Relaxed structures from a DFT study of interstitial H in amorphous In-Hf oxide (In:Hf = 5:1)

They can include metastable forms and reference structures, such as a clean host or a free molecule. Learned potentials proposed many of the starting structures, and made any amorphous part.

A periodic cell (HHf10In50O95, charge +1), relaxed in r2SCAN:
156
Lattice="12.6233 0 0 0 12.6233 0 0 0 12.6233" pbc="T T T"
O 2.982 0.139 0.08
O 11.788 7.303 0.085
O 3.401 7.117 0.201
In 7.513 8.893 0.157
O 3.93 10.1 0.239
O 2.419 4.183 0.303
O 9.892 5.318 0.251
In 7.821 5.572 0.46
In 1.347 7.041 0.495
O 10.795 10.253 0.537
In 11.555 12.284 0.497
In 3.087 2.232 0.618
In 10.19 3.044 0.637
Hf 6.153 2.909 0.939
O 5.673 5.01 0.897
In 7.738 12.193 1.047
In 2.109 10.969 1.075
O 1.102 1.893 1.235
O 8.248 3.146 1.346
In 0.571 3.928 1.285
O 1.096 9.043 1.355
O 8.966 7.814 1.463
In 4.628 6.509 1.745
O 6.076 8.133 1.678
O 8.181 10.295 1.711
O 10.957 1.226 1.816
O 5.683 11.72 1.756
O 4.636 1.756 1.88
In 10.456 6.236 2.11
O 0.392 11.662 2.13
O 1.085 5.817 2.182
O 11.277 4.128 2.283
Hf 9.954 9.426 2.284
In 4.881 9.796 2.27
O 8.296 5.698 2.577
O 3.264 10.946 2.918
O 8.233 0.163 2.96
In 0.496 0.898 3.009
O 6.247 3.299 3
O 11.309 7.944 3.015
In 4.398 0.2 3.233
O 3.467 7.359 3.259
In 7.424 7.5 3.337
In 0.356 9.511 3.261
In 8.164 3.83 3.466
O 11.015 10.531 3.598
In 10.041 0.704 3.709
O 0.604 2.827 3.921
O 2.412 0.743 4.034
O 3.092 4.285 4.017
Hf 2.006 6.046 4.01
O 5.792 6.18 3.999
O 8.603 9.121 4.036
O 5.674 9.169 4.187
In 7.719 11.154 4.173
O 9.687 2.707 4.417
Hf 11.54 3.942 4.392
O 10.367 5.637 4.373
In 5.223 4.075 4.614
O 5.833 12.151 4.624
O 1.056 7.886 4.74
O 11.851 0.391 4.755
O 0.379 5.259 4.904
Hf 2.351 2.641 5.055
Hf 4.661 7.533 5.055
O 4.357 2.198 5.173
H 8.973 6.273 5.223
In 11.718 7.064 5.182
O 0.675 10.423 5.156
O 9.459 11.943 5.304
O 7.397 4.048 5.502
O 8.188 6.757 5.597
O 3.159 6.38 5.729
Hf 11.182 10.863 5.686
In 1.876 11.985 5.719
O 10.893 8.811 5.939
In 5.333 10.584 5.96
O 7.417 10.426 6.204
O 11.45 3.318 6.318
In 8.706 8.791 6.28
O 3.971 9.066 6.327
O 3.833 12.121 6.417
In 5.378 0.989 6.51
O 1.421 1.256 6.451
In 8.799 2.688 6.518
O 7.38 1.131 6.63
In 1.827 8.79 6.588
In 11.843 1.262 6.826
O 5.148 4.599 6.776
O 5.839 7.234 6.751
O 2.162 3.632 6.882
Hf 6.913 5.516 6.985
O 11.839 6.209 7.154
O 12.185 11.823 7.215
In 8.553 12.145 7.378
O 9.852 10.427 7.463
O 9.884 1.24 7.578
In 0.144 4.345 7.645
O 2.195 10.701 7.586
In 3.348 5.315 7.656
O 8.719 4.41 7.796
O 5.707 11.585 7.923
O 2.724 7.472 8.107
O 9.173 7.678 8.09
O 0.323 8.894 8.128
O 4.096 1.367 8.29
In 2.071 1.933 8.397
In 10.231 5.828 8.369
In 4.74 8.245 8.404
In 10.894 8.856 8.511
O 0.014 2.269 8.578
Hf 3.744 11.751 8.584
O 1.616 5.197 8.908
In 0.507 10.933 8.856
O 6.806 5.727 9.048
O 6.662 8.911 8.985
O 1.887 12.458 9.412
O 11.502 4.536 9.525
In 1.04 7.224 9.466
O 6.996 2.271 9.553
O 4.132 10.002 9.625
O 8.277 11.935 9.587
O 4.158 4.327 9.758
O 11.531 7.269 9.844
In 6.4 10.803 9.786
In 8.151 4.042 9.902
In 7.919 7.498 9.888
In 4.952 2.189 10.063
O 11.474 10.255 10.119
O 4.45 7.2 10.224
In 11.534 2.586 10.34
O 9.318 5.834 10.322
O 4.906 12.538 10.352
O 2.194 2.335 10.511
In 2.286 4.421 10.849
In 8.114 1.069 10.859
In 5.493 5.556 10.926
In 9.606 10.848 10.923
O 9.515 2.655 11.022
O 1.494 8.592 11.046
O 8.861 8.978 11.094
In 1.405 0.504 11.334
Hf 11.27 5.807 11.348
O 0.846 5.889 11.339
O 11.989 0.865 11.384
In 3.585 8.691 11.372
O 7.009 4.196 11.644
O 6.963 7.043 11.796
O 6.689 10.713 11.886
O 4.741 2.709 12.041
In 12.341 9.3 12.018
O 0.678 11.243 12.081
O 11.885 3.81 12.152
O 9.365 12.459 12.212
In 4.966 12.024 12.378
O 6.786 1.061 12.55

A periodic cell (HHf10In50O95, charge +1), relaxed in HSE06:
156
Lattice="12.6233 0 0 0 12.6233 0 0 0 12.6233" pbc="T T T"
O 11.806 7.355 0.021
O 2.97 0.144 0.079
In 7.509 8.887 0.139
O 3.37 7.138 0.173
O 3.905 10.098 0.234
O 2.427 4.161 0.272
O 9.89 5.351 0.268
In 7.809 5.558 0.463
In 1.325 7.07 0.473
O 10.817 10.271 0.537
In 11.56 12.301 0.51
In 3.085 2.225 0.631
In 10.189 3.066 0.668
Hf 6.145 2.896 0.977
O 5.716 4.981 1.016
In 7.736 12.171 1.031
In 2.093 10.975 1.084
O 1.123 1.948 1.305
O 8.243 3.202 1.345
In 0.58 3.958 1.258
O 1.097 9.058 1.382
O 8.949 7.809 1.475
O 8.193 10.275 1.643
In 4.611 6.52 1.661
O 6.055 8.133 1.669
O 5.68 11.713 1.73
O 10.917 1.248 1.799
O 4.616 1.76 1.912
O 1.13 5.824 2.145
O 0.386 11.723 2.101
In 10.404 6.218 2.155
O 11.297 4.145 2.291
Hf 9.952 9.418 2.258
In 4.882 9.803 2.259
O 8.275 5.709 2.593
O 8.265 0.105 2.939
O 3.277 10.957 2.893
In 0.514 0.913 3.032
O 11.298 7.921 2.992
O 6.266 3.227 3.061
In 4.403 0.182 3.224
O 3.517 7.296 3.243
In 7.401 7.517 3.318
In 0.342 9.472 3.273
In 8.148 3.856 3.487
O 11.034 10.498 3.583
In 10.034 0.728 3.7
O 0.597 2.812 3.984
O 3.09 4.276 4.049
Hf 2.016 6.037 3.993
O 8.578 9.136 4.013
O 2.426 0.736 4.057
O 5.854 6.169 4.111
O 5.65 9.158 4.174
In 7.73 11.162 4.197
O 9.667 2.716 4.418
Hf 11.539 3.941 4.402
O 10.352 5.635 4.388
In 5.219 4.065 4.625
O 5.831 12.128 4.61
O 11.833 0.398 4.739
O 1.058 7.892 4.737
O 0.363 5.283 4.85
Hf 2.352 2.628 5.084
Hf 4.674 7.522 5.056
O 0.683 10.442 5.13
O 4.358 2.213 5.233
H 8.983 6.287 5.241
In 11.721 7.051 5.186
O 9.465 11.942 5.288
O 7.399 4.044 5.528
O 8.214 6.773 5.634
O 3.135 6.403 5.722
Hf 11.192 10.865 5.657
In 1.894 11.978 5.722
O 10.898 8.804 5.917
In 5.341 10.576 5.96
O 7.422 10.415 6.204
O 11.479 3.312 6.321
In 8.727 8.797 6.271
O 3.981 9.068 6.33
O 3.847 12.114 6.421
In 5.369 0.981 6.533
O 1.425 1.235 6.471
In 8.767 2.681 6.528
In 1.847 8.777 6.587
O 7.364 1.111 6.661
In 11.846 1.265 6.818
O 5.13 4.636 6.774
O 5.83 7.253 6.777
O 2.138 3.624 6.903
Hf 6.909 5.535 6.969
O 11.816 6.164 7.137
O 12.175 11.83 7.195
O 9.866 10.422 7.439
In 8.579 12.142 7.371
O 9.881 1.238 7.529
In 3.318 5.324 7.62
O 2.192 10.699 7.563
In 0.127 4.327 7.685
O 8.714 4.399 7.814
O 5.697 11.555 7.93
O 2.722 7.469 8.106
O 9.192 7.694 8.098
O 0.329 8.893 8.112
O 4.09 1.357 8.314
In 2.062 1.92 8.406
In 10.224 5.827 8.371
In 4.743 8.254 8.404
In 10.91 8.853 8.495
O 0 2.254 8.595
Hf 3.745 11.743 8.587
In 0.5 10.933 8.81
O 1.62 5.203 8.906
O 6.83 5.751 9.031
O 6.654 8.908 9.021
O 1.873 12.435 9.403
O 11.491 4.526 9.534
In 1.043 7.221 9.467
O 6.995 2.276 9.594
O 4.112 9.995 9.619
O 8.283 11.939 9.579
O 4.16 4.313 9.774
O 11.541 7.251 9.804
In 6.41 10.805 9.781
In 8.164 4.039 9.916
In 7.941 7.515 9.89
In 4.954 2.184 10.085
O 11.474 10.263 10.092
O 4.45 7.22 10.218
O 9.321 5.839 10.319
In 11.541 2.591 10.37
O 4.901 12.526 10.359
O 2.179 2.329 10.501
In 2.293 4.415 10.839
In 5.525 5.582 10.812
In 8.119 1.068 10.873
In 9.612 10.851 10.903
O 9.517 2.652 11.021
O 1.489 8.582 11.041
O 8.861 8.995 11.092
In 1.417 0.483 11.316
Hf 11.272 5.824 11.347
O 0.845 5.872 11.337
O 12.022 0.89 11.425
In 3.57 8.705 11.355
O 6.976 4.247 11.619
O 6.972 7.043 11.796
O 6.661 10.699 11.87
In 12.345 9.333 11.996
O 4.753 2.663 12.068
O 0.688 11.241 12.077
O 11.862 3.824 12.168
O 9.362 12.442 12.187
In 4.944 11.994 12.368
O 6.823 1.07 12.576

A periodic cell (HHf10In50O95, charge +1), relaxed in r2SCAN:
156
Lattice="12.6233 0 0 0 12.6233 0 0 0 12.6233" pbc="T T T"
O 2.99 0.134 0.088
O 9.862 5.265 0.136
O 11.789 7.229 0.105
In 7.527 8.88 0.135
O 3.46 7.107 0.201
O 3.948 10.086 0.237
O 2.433 4.182 0.269
In 1.398 7.028 0.428
In 7.811 5.589 0.457
O 10.806 10.248 0.522
In 11.568 12.275 0.488
In 3.095 2.235 0.607
In 10.186 3.048 0.611
Hf 6.16 2.9 0.936
O 5.734 4.987 0.956
In 7.746 12.191 1.024
In 2.122 10.943 1.069
O 1.117 1.923 1.26
O 8.254 3.152 1.327
In 0.575 3.945 1.25
O 9.054 7.825 1.323
O 1.077 9.02 1.342
O 6.142 8.109 1.708
O 8.193 10.293 1.668
O 5.697 11.712 1.74
O 10.97 1.247 1.801
In 4.678 6.508 1.758
O 4.638 1.754 1.873
In 10.562 6.317 1.851
O 1.103 5.823 2.114
O 0.4 11.664 2.101
O 11.257 4.234 2.288
Hf 9.924 9.408 2.282
In 4.923 9.776 2.267
O 8.401 5.74 2.569
O 8.244 0.153 2.937
O 3.287 10.92 2.901
In 0.504 0.884 2.999
O 6.273 3.25 3.006
O 11.258 7.872 3.061
In 4.402 0.184 3.21
O 3.442 7.354 3.232
In 0.358 9.486 3.256
In 8.179 3.853 3.427
In 7.442 7.432 3.482
O 11.053 10.49 3.58
In 10.047 0.7 3.689
O 0.576 2.803 3.949
O 2.412 0.723 4.018
O 3.053 4.267 3.992
Hf 1.99 6.044 3.956
O 5.734 6.146 3.973
O 8.611 9.144 3.988
O 5.683 9.131 4.195
In 7.721 11.159 4.165
O 9.692 2.702 4.391
Hf 11.537 3.894 4.376
In 5.221 4.053 4.588
O 5.83 12.133 4.605
O 11.854 0.377 4.735
O 0.265 5.321 4.746
O 10.241 5.569 4.689
O 1.051 7.891 4.707
Hf 2.36 2.618 5.043
H 9.367 5.913 5.029
Hf 4.607 7.524 5.048
O 4.356 2.177 5.148
In 11.71 7.081 5.184
O 0.682 10.417 5.154
O 9.469 11.935 5.277
O 7.417 4.058 5.458
O 8.07 6.832 5.584
O 3.096 6.359 5.697
Hf 11.183 10.855 5.672
In 1.893 11.97 5.71
O 10.887 8.813 5.938
In 5.337 10.563 5.946
O 7.424 10.426 6.187
O 11.512 3.31 6.307
In 8.688 8.76 6.262
O 3.915 9.087 6.255
O 1.432 1.239 6.443
O 3.846 12.11 6.408
In 5.378 0.978 6.494
In 8.773 2.683 6.489
O 7.378 1.112 6.605
In 1.8 8.802 6.568
O 5.17 4.59 6.713
In 11.852 1.254 6.811
O 5.684 7.196 6.78
O 2.168 3.623 6.854
Hf 6.946 5.57 6.9
O 11.922 6.215 7.164
O 12.178 11.82 7.204
In 8.561 12.137 7.361
O 9.883 1.247 7.538
O 9.851 10.427 7.452
In 3.382 5.31 7.608
O 2.197 10.706 7.584
In 0.178 4.326 7.656
O 8.728 4.41 7.753
O 5.71 11.558 7.916
O 2.706 7.484 8.073
O 9.208 7.668 8.073
O 0.32 8.909 8.129
O 4.111 1.355 8.275
In 10.25 5.812 8.291
In 2.087 1.917 8.387
In 4.712 8.248 8.398
In 10.894 8.865 8.516
O 0.028 2.245 8.577
Hf 3.754 11.743 8.577
In 0.505 10.946 8.845
O 1.665 5.186 8.888
O 6.832 5.75 8.993
O 6.653 8.896 8.956
In 1.055 7.216 9.44
O 1.896 12.457 9.402
O 7.008 2.271 9.53
O 11.517 4.517 9.493
O 4.125 9.993 9.627
O 8.288 11.936 9.575
O 4.189 4.304 9.716
In 7.938 7.495 9.85
In 6.422 10.785 9.769
In 8.158 4.049 9.863
O 11.559 7.282 9.854
In 4.966 2.183 10.053
O 11.487 10.258 10.119
O 9.345 5.83 10.245
O 4.411 7.177 10.196
In 11.544 2.56 10.328
O 4.908 12.533 10.342
O 2.221 2.321 10.499
In 8.12 1.07 10.838
In 2.326 4.411 10.819
In 5.526 5.565 10.835
In 9.62 10.852 10.92
O 9.526 2.65 10.991
O 8.858 8.989 11.044
O 1.504 8.524 11.096
In 1.431 0.485 11.325
Hf 11.277 5.773 11.272
O 0.851 5.855 11.3
O 12.015 0.849 11.382
In 3.611 8.68 11.372
O 7.01 4.223 11.604
O 6.962 7.046 11.76
O 6.692 10.704 11.868
O 4.753 2.708 12.033
In 12.345 9.285 12.022
O 11.893 3.785 12.141
O 0.71 11.218 12.06
O 9.379 12.468 12.2
In 4.972 12.011 12.364
O 6.797 1.059 12.531

A periodic cell (HHf10In50O95, charge +1), relaxed in HSE06:
156
Lattice="12.6233 0 0 0 12.6233 0 0 0 12.6233" pbc="T T T"
O 2.984 0.137 0.088
O 9.857 5.281 0.133
O 11.804 7.24 0.092
In 7.533 8.872 0.115
O 2.433 4.154 0.239
O 3.442 7.127 0.204
O 3.925 10.082 0.237
In 1.39 7.036 0.421
In 7.803 5.575 0.455
O 10.831 10.265 0.517
In 11.574 12.293 0.496
In 3.095 2.225 0.62
In 10.183 3.07 0.633
Hf 6.153 2.892 0.961
O 5.756 4.976 1.021
In 7.743 12.176 1.01
In 2.108 10.948 1.081
In 0.584 3.96 1.23
O 1.138 1.964 1.32
O 8.249 3.205 1.326
O 9.074 7.833 1.308
O 1.074 9.031 1.365
O 8.208 10.28 1.591
In 4.679 6.522 1.719
O 6.136 8.114 1.71
O 5.697 11.707 1.714
O 10.933 1.27 1.781
In 10.554 6.329 1.838
O 4.626 1.759 1.903
O 1.14 5.816 2.095
O 0.396 11.723 2.07
O 11.27 4.259 2.286
Hf 9.918 9.414 2.263
In 4.933 9.785 2.26
O 8.391 5.765 2.571
O 8.276 0.099 2.919
O 3.303 10.932 2.877
In 0.522 0.898 3.02
O 6.286 3.222 3.042
O 11.257 7.866 3.051
In 4.406 0.168 3.199
O 3.47 7.307 3.23
In 0.341 9.443 3.27
In 8.166 3.89 3.433
In 7.432 7.441 3.492
O 11.07 10.476 3.565
In 10.041 0.727 3.677
O 2.426 0.717 4.039
O 0.574 2.799 3.989
O 3.054 4.259 4.023
Hf 1.996 6.031 3.954
O 5.764 6.142 4.038
O 8.586 9.17 3.957
O 5.656 9.127 4.19
In 7.73 11.176 4.195
O 9.673 2.719 4.382
Hf 11.534 3.898 4.377
In 5.219 4.046 4.598
O 5.825 12.113 4.593
O 11.836 0.394 4.716
O 0.254 5.335 4.717
O 10.24 5.575 4.697
O 1.051 7.893 4.719
H 9.374 5.918 5.037
Hf 2.361 2.607 5.067
Hf 4.609 7.518 5.052
O 0.689 10.433 5.131
O 4.359 2.192 5.2
In 11.711 7.074 5.191
O 9.475 11.94 5.267
O 7.418 4.066 5.471
O 8.075 6.86 5.593
Hf 11.191 10.857 5.645
O 3.079 6.372 5.7
In 1.909 11.963 5.715
O 10.885 8.812 5.91
In 5.341 10.556 5.947
O 7.427 10.42 6.189
O 11.534 3.31 6.304
In 8.705 8.77 6.26
O 3.921 9.088 6.264
O 3.857 12.101 6.416
In 5.365 0.97 6.514
O 1.432 1.22 6.456
In 8.739 2.681 6.488
O 7.359 1.097 6.633
In 1.815 8.792 6.575
O 5.156 4.617 6.715
In 11.851 1.262 6.798
O 5.675 7.208 6.795
O 2.151 3.61 6.875
Hf 6.937 5.588 6.89
O 11.898 6.183 7.156
O 12.163 11.83 7.186
O 9.861 10.419 7.437
In 8.59 12.14 7.357
O 9.877 1.252 7.487
In 3.356 5.31 7.584
O 2.188 10.706 7.567
In 0.166 4.315 7.68
O 8.72 4.4 7.763
O 5.697 11.522 7.927
O 2.703 7.482 8.081
O 9.225 7.675 8.076
O 0.32 8.907 8.117
O 4.103 1.345 8.297
In 10.24 5.803 8.291
In 2.074 1.899 8.393
In 4.709 8.249 8.408
In 10.904 8.86 8.513
O 0.013 2.234 8.584
Hf 3.754 11.73 8.586
In 0.491 10.947 8.805
O 1.666 5.19 8.884
O 6.847 5.767 8.981
O 6.643 8.884 8.983
In 1.059 7.212 9.447
O 1.88 12.435 9.394
O 11.512 4.508 9.5
O 7.005 2.273 9.568
O 4.101 9.979 9.628
O 8.294 11.939 9.567
O 4.19 4.292 9.738
O 11.571 7.271 9.837
In 7.954 7.502 9.849
In 6.437 10.779 9.762
In 8.166 4.045 9.873
In 4.966 2.176 10.07
O 11.491 10.261 10.101
O 9.349 5.829 10.235
O 4.413 7.189 10.205
O 4.898 12.522 10.348
In 11.555 2.559 10.351
O 2.199 2.312 10.485
In 8.127 1.068 10.849
In 2.326 4.397 10.807
In 5.545 5.581 10.766
In 9.632 10.854 10.906
O 9.531 2.645 10.983
O 8.853 9.008 11.028
O 1.496 8.507 11.106
In 1.444 0.461 11.312
O 0.855 5.843 11.3
Hf 11.285 5.777 11.266
O 12.047 0.865 11.412
In 3.597 8.684 11.371
O 6.987 4.259 11.585
O 6.978 7.045 11.761
O 6.661 10.685 11.847
In 12.357 9.303 12.027
O 4.762 2.666 12.055
O 0.725 11.21 12.059
O 11.879 3.791 12.152
O 9.377 12.452 12.177
In 4.95 11.974 12.351
O 6.836 1.073 12.554

A periodic cell (HHf10In50O95, charge +1), relaxed in r2SCAN:
156
Lattice="12.6233 0 0 0 12.6233 0 0 0 12.6233" pbc="T T T"
O 3.053 0.101 0.131
In 7.563 8.908 0.141
In 11.3 12.252 0.137
O 9.908 5.313 0.203
O 11.852 7.183 0.176
O 2.344 4.143 0.273
O 3.396 7.089 0.387
In 10.129 3.14 0.468
In 7.874 5.732 0.52
O 3.971 10.077 0.459
In 3.144 2.237 0.587
In 1.362 6.908 0.597
O 10.888 10.227 0.668
O 1.075 1.725 0.875
Hf 6.232 2.977 0.897
O 5.681 5.086 0.85
In 7.774 12.16 0.991
In 0.53 3.778 1.263
O 9.103 7.799 1.332
In 2.212 10.969 1.257
O 8.3 3.078 1.366
O 1.153 8.987 1.387
O 11.065 0.963 1.742
O 8.166 10.274 1.683
O 4.733 1.834 1.796
O 6.16 8.132 1.772
O 5.763 11.788 1.794
In 4.692 6.531 1.909
In 10.621 6.252 2.013
O 11.212 3.973 2.16
O 0.906 5.696 2.295
Hf 9.921 9.409 2.281
In 5.071 9.855 2.401
O 8.379 5.766 2.614
In 0.454 0.816 2.717
O 0.941 11.44 2.82
O 8.269 0.066 2.954
O 6.315 3.353 2.964
O 11.282 7.981 3.081
O 3.551 11.072 3.224
In 4.614 0.402 3.262
In 0.372 9.356 3.3
In 8.243 3.869 3.432
O 3.344 7.265 3.354
O 0.591 2.759 3.507
In 10.076 0.626 3.629
In 7.449 7.453 3.601
O 11.08 10.55 3.552
O 2.484 0.976 3.689
O 3.162 4.262 3.91
O 5.707 6.161 3.955
O 8.66 9.15 4.045
Hf 1.935 5.946 4.093
O 10.723 5.585 4.163
In 7.765 11.099 4.238
O 9.745 2.639 4.291
Hf 11.609 3.824 4.28
O 5.813 9.097 4.303
In 5.245 4.035 4.587
O 11.856 0.353 4.676
O 0.861 7.673 4.815
O 5.945 12.229 4.754
Hf 2.253 2.701 4.921
In 2.112 11.875 4.923
O 4.35 2.13 5.049
Hf 4.547 7.471 5.135
O 0.722 4.615 5.156
In 11.44 7.209 5.216
O 0.737 10.306 5.274
O 9.487 11.886 5.4
O 7.541 4.052 5.468
Hf 11.315 10.899 5.544
O 7.955 6.92 5.694
O 3.083 6.255 5.794
O 3.656 9.146 5.791
In 5.236 10.524 5.923
O 10.714 8.996 6.117
O 1.404 1.13 6.184
O 11.302 3.263 6.243
O 7.414 10.49 6.291
O 3.673 12.006 6.318
In 9.014 2.801 6.441
In 5.205 0.895 6.476
In 8.53 8.773 6.502
In 1.791 8.767 6.624
In 11.88 1.179 6.733
O 5.244 4.555 6.69
O 2.341 3.459 6.915
Hf 6.968 5.576 6.95
O 5.566 7.197 6.894
O 11.766 6.153 7.003
O 7.195 1.294 7.068
O 11.965 11.737 7.294
In 0.245 4.34 7.412
In 8.592 12.105 7.395
O 9.861 1.216 7.489
In 3.442 5.209 7.674
O 8.705 4.398 7.808
O 2.291 10.438 7.893
O 5.53 11.404 7.889
H 7.092 1.66 8.009
O 2.818 7.494 8.143
O 9.211 7.568 8.132
O 0.291 8.8 8.113
In 2.039 1.759 8.238
O 9.537 10.34 8.236
O 4.063 1.23 8.26
In 10.272 5.745 8.345
O 0.035 2.278 8.408
In 10.916 8.775 8.57
In 4.765 8.119 8.669
Hf 3.661 11.636 8.661
O 1.605 5.21 8.799
In 0.484 10.895 8.841
O 6.811 5.757 9.046
O 6.698 8.867 8.972
O 6.888 2.32 9.503
O 11.572 4.506 9.452
In 1.133 7.243 9.499
O 8.007 12.1 9.503
O 1.812 12.446 9.454
O 4.157 4.35 9.734
In 6.326 10.755 9.792
In 8.079 4.091 9.884
O 11.596 7.211 9.854
In 7.962 7.459 9.917
O 4.214 9.949 9.855
In 4.798 2.16 10.043
In 11.507 2.553 10.172
O 11.595 10.229 10.24
O 9.371 5.786 10.314
O 2.296 2.276 10.423
In 9.521 10.821 10.385
O 4.87 12.543 10.381
O 4.394 7.118 10.456
In 8.024 1.106 10.831
In 2.229 4.358 10.76
O 9.488 2.633 10.932
O 11.95 0.774 11.089
In 5.439 5.47 11.14
O 1.514 8.637 11.103
O 8.866 9.009 11.059
Hf 11.322 5.764 11.301
O 0.913 5.893 11.307
In 1.392 0.536 11.421
In 3.574 8.665 11.58
O 7.111 4.21 11.723
O 6.974 7.07 11.802
O 6.647 10.696 11.896
O 4.775 2.839 11.997
O 11.9 3.754 12.036
O 9.294 12.297 11.982
In 12.407 9.313 12.144
O 0.646 11.377 12.419
In 4.986 11.991 12.403
O 6.817 1.082 12.555

A periodic cell (HHf10In50O95, charge +1), relaxed in HSE06:
156
Lattice="12.6233 0 0 0 12.6233 0 0 0 12.6233" pbc="T T T"
O 3.052 0.096 0.125
In 7.573 8.907 0.121
In 11.301 12.254 0.142
O 2.346 4.109 0.243
O 9.905 5.354 0.208
O 11.87 7.195 0.16
O 3.382 7.106 0.401
In 10.108 3.208 0.453
In 7.86 5.728 0.531
O 3.951 10.071 0.456
In 3.155 2.223 0.589
In 1.358 6.915 0.597
O 10.913 10.232 0.665
O 1.098 1.733 0.908
Hf 6.227 2.98 0.899
O 5.682 5.09 0.858
In 7.768 12.159 0.985
In 0.538 3.775 1.237
O 9.115 7.81 1.331
In 2.206 10.966 1.26
O 8.296 3.152 1.363
O 1.151 8.995 1.397
O 8.188 10.275 1.604
O 11.095 0.908 1.778
O 4.73 1.84 1.815
O 6.151 8.143 1.774
O 5.759 11.781 1.765
In 4.696 6.545 1.898
In 10.602 6.28 2.014
O 11.237 3.965 2.14
O 0.94 5.677 2.274
Hf 9.917 9.422 2.271
In 5.076 9.86 2.396
O 8.359 5.793 2.622
In 0.46 0.808 2.725
O 0.959 11.442 2.83
O 8.301 0.022 2.947
O 6.319 3.352 2.98
O 11.283 7.991 3.071
In 4.609 0.383 3.248
O 3.563 11.07 3.205
In 0.363 9.363 3.299
In 8.228 3.902 3.442
O 3.358 7.238 3.36
O 0.583 2.726 3.547
In 10.078 0.641 3.635
In 7.43 7.473 3.613
O 11.09 10.538 3.556
O 2.493 0.958 3.714
O 3.154 4.251 3.933
O 5.711 6.16 3.969
O 8.626 9.181 4.003
O 10.739 5.599 4.135
Hf 1.933 5.938 4.093
O 9.736 2.656 4.269
Hf 11.612 3.826 4.264
O 5.787 9.089 4.303
In 7.773 11.118 4.273
In 5.226 4.031 4.582
O 11.836 0.339 4.694
O 5.935 12.215 4.741
O 0.859 7.678 4.808
Hf 2.247 2.684 4.938
In 2.114 11.871 4.931
O 4.346 2.136 5.073
O 0.713 4.62 5.15
Hf 4.543 7.462 5.14
In 11.453 7.206 5.211
O 0.745 10.309 5.275
O 9.484 11.878 5.41
O 7.566 4.066 5.482
Hf 11.318 10.902 5.538
O 7.933 6.954 5.707
O 3.069 6.256 5.8
O 3.663 9.137 5.815
In 5.234 10.518 5.921
O 10.702 8.986 6.099
O 1.399 1.121 6.205
O 11.305 3.254 6.226
O 7.414 10.482 6.302
O 3.678 11.997 6.309
In 9.038 2.83 6.435
In 5.185 0.888 6.476
In 8.542 8.781 6.518
In 1.798 8.775 6.633
In 11.876 1.178 6.734
O 5.238 4.563 6.677
O 2.32 3.452 6.927
Hf 6.96 5.582 6.949
O 5.545 7.184 6.913
O 11.737 6.124 6.984
O 7.166 1.259 7.074
O 11.956 11.742 7.295
O 9.845 1.224 7.449
In 0.236 4.338 7.413
In 8.601 12.109 7.4
In 3.429 5.199 7.655
O 8.71 4.404 7.817
O 2.281 10.446 7.899
O 5.508 11.365 7.893
H 7.078 1.632 8.001
O 9.224 7.578 8.142
O 0.287 8.799 8.103
In 2.024 1.754 8.25
O 2.813 7.501 8.158
O 9.55 10.346 8.237
O 4.051 1.221 8.27
O 0.018 2.275 8.409
In 10.272 5.75 8.352
In 10.922 8.781 8.575
In 4.756 8.118 8.679
Hf 3.658 11.63 8.676
O 1.608 5.212 8.788
In 0.476 10.9 8.823
O 6.686 8.85 8.991
O 6.82 5.752 9.052
O 6.898 2.316 9.522
O 11.571 4.506 9.45
In 1.136 7.243 9.498
O 8.01 12.092 9.504
O 1.799 12.438 9.462
O 4.16 4.345 9.745
O 11.606 7.207 9.835
In 6.329 10.742 9.779
In 8.087 4.088 9.886
In 7.97 7.457 9.917
O 4.205 9.943 9.865
In 4.812 2.15 10.043
In 11.518 2.566 10.187
O 11.603 10.234 10.232
O 9.378 5.785 10.31
O 2.271 2.277 10.411
In 9.526 10.818 10.382
O 4.87 12.538 10.385
O 4.415 7.129 10.471
In 2.237 4.354 10.748
In 8.039 1.1 10.832
O 9.493 2.635 10.933
O 8.861 9.016 11.04
O 11.965 0.81 11.129
In 5.465 5.481 11.1
O 1.511 8.624 11.109
Hf 11.335 5.78 11.294
O 0.924 5.886 11.3
In 1.395 0.533 11.421
In 3.564 8.659 11.582
O 7.101 4.231 11.711
O 6.998 7.07 11.808
O 6.626 10.68 11.872
O 4.786 2.79 12
O 11.885 3.773 12.036
O 9.308 12.288 11.964
In 12.422 9.329 12.147
O 0.65 11.387 12.425
In 4.963 11.943 12.385
O 6.877 1.108 12.574
